Calculated properties

Cu$_2$GaBSe$_4$ in No. 82 by HSE06+D3 => net spin moment 0.00 μB/atom